Within GGA-PBEsol, ZrRuC (space group P$\bar{6}$2m) (remark: doubtful: it includes the strain energy of another functional's geometry) is found to have an E$_f$ of -0.3 eV/atom.
the lead hafnium niobium oxide Pb2HfNbO6 (space group Pmm2) was studied in GGA-PBEsol, where its E$_f$ equals -2.3 eV/atom.
rhombohedral lanthanum gallate (space group R$\bar{3}$c) was studied in SevenNet-0 (machine-learned potential), where its E$_f$ equals -2.7 eV/atom.
Within PBE+U, KCoGe$_3$O$_8$ (space group C2) is found to have an E$_f$ of -2.0 eV/atom.
HfWN (space group Cm) was studied in GGA-PBEsol, where its E$_f$ equals -0.9 eV/atom.
KAu$_5$ (space group P6/mmm) was studied in GGA-PBEsol (remark: doubtful: it includes the strain energy of another functional's geometry), where its E$_f$ equals -0.2 eV/atom.
W$_2$V$_2$Se$_7$Te (space group P3m1) was studied in PBE+D3(BJ), where its E$_f$ equals -0.6 eV/atom.
Within GGA-PBEsol, Ta2SiC (space group P4/mmm) is found to have an E$_f$ of 0.1 eV/atom.